Calculations on BiYO4 (space group C2/c) with mBEEF yield a hole mass (harmonic mean over directions) of 3.502 m_e.
Calculations on GaAuLaBa (space group F-43m) with LDA yield a calculated band gap of 0.00 eV.
With PBEsol, we obtain for ZnCs3F6 (space group P-1) a lowest optical phonon at the zone centre (negative if imaginary) of 32.04 cm⁻¹.
Calculations on CdGaPSe (space group R3m) with AFQMC yield a cohesive energy of 3.097 eV/atom.
With LDA, we obtain for SnNi8 (space group I4/mmm) a density of states within about 0.2 eV of the Fermi level of 1.542 states/eV per atom, a spin polarisation near the Fermi level of -50.00 % and a largest spin moment on one atom of 0.335 μB.
With r2SCAN, we obtain for barium calcium tungstate (space group C2/m) an energy of formation of -3.07 eV/atom.
Calculations on tin carbide (space group P63mc) with r2SCAN yield a density of 6.747 g/cm³, a mean distance to the nearest neighbour of 2.185 Å, a lattice constant a of 3.569 Å, a lattice constant c of 11.67 Å and a mean distance from the Sn site to its 4 nearest neighbours of 2.186 Å.
With BEEF-vdW, we obtain for B4P3Sb (space group P3m1) (under uniaxial strain of +1% in the [1-100] direction, other dimensions fixed) (remark: doubtful: the smearing may have much effect on the result) a lowest optical phonon at the zone centre (negative if imaginary) of 106.0 cm⁻¹.
With PBEsol, we obtain for Mo2Nb (space group Cmcm) an elastic Debye temperature of 430.5 K.
With PET-OMAD-S (machine-learned potential), we obtain for KSrBiBr6 (space group P312) an energy of formation of -1.56 eV/atom.
Calculations on Cu2TaMg (space group Pmmm) with r2SCAN (remark: without LO-TO splitting) yield a top optical phonon of 263 cm-1.
With vdW-DF3-opt1, we obtain for AlSrSiP3 (space group P21) (remark: doubtful) a hole mass (harmonic mean over directions) of 0.649 m_e.